[hybrid DFT (HSE06)] a regular O atom near the interface of amorphous HfO2 on amorphous In3GaZn2O8, 2.1 Å into the amorphous HfO2 from interface 2, total charge +1, reaction: O-H → H on another O, sought towards the channel's middle (remark: one path at one site in one model; not checked against measurements): energy of the transition state relative to the final state = 0.49 eV
[RPBE//r2SCAN+rVV10] clean rutile-type SnO2(110), etch step CHF3(g) → CF2 (near the surface, with no covalent bond to it) + F (on 1 Sn) + H (on 1 O) (CHF3 breaking its C-F bond), in-plane cell area of 1.29 nm² (remark: not checked against measurements; sensitive to the slab's thickness; the product is barely a minimum): backward activation energy E_a,b = 0.06 eV
[HISS] an O vacancy near the interface of amorphous Al2O3 on amorphous In3GaZn2O8, 2.6 Å into the amorphous In3GaZn2O8 from interface 1, total charge 0, reaction: the O vacancy + H2 → 2 H on its cations (remark: one path at one site in one model; not checked against measurements): energy of the transition state relative to the final state = 1.18 eV
[rev-vdW-DF2//r2SCAN+rVV10] α-cristobalite SiO2(101) with 4.9 ≡Si-OH per nm² (one OH per surface Si bearing it), etch step (*O)3Si(OH) + HCl(g) + H2O(g) → (*O)3SiCl + H2O(g) + H2O(g) (HCl replacing OH, with H2O as the proton's relay), cell area 1.63 nm² (remark: r2SCAN+rVV10 missed its lab check on barriers; a higher saddle may lie on the way; the saddle covers only a later part of the step; the saddle covers only part of the step): energy barrier of the back reaction from the adsorbed products = 0.37 eV